Calculations on a surface Ga atom (bonded to 4 O; 1.6 Å below the adsorbate-free surface's top heavy atom) beside the adsorbed product of the step O-H* + O-GaMe2* → (O)2GaMe* + CH4 (earlier: GaMe3 binds at O-H and loses Me as CH4) on InGaZnO4 (amorphous, 6.9 surface OH per nm²) (coverage 0.86 per nm²) with r²SCAN+rVV10 (remark: one small patch, and a learned potential made the glass; the surface is metastable, as it has a lower form; the product may have lower forms) yield a minimum bond distance r_min(Ga–O) of 1.80 Å and a longest Ga–O bond length of 1.92 Å.